Calculated properties

Q: What does LAK on r2SCAN geometries give for an O atom (bonded to 1 In and 2 Zn at 1.84 to 2.07 Å) in InGaZnO4 (amorphous, low density, 4.75 g/cm³) (defect-free, quenched sample 3) (remark: such values missed their lab check; a learned potential made the glass)?
A: The C_Q (e²qQ/h) of ¹⁷O is 4.34 MHz.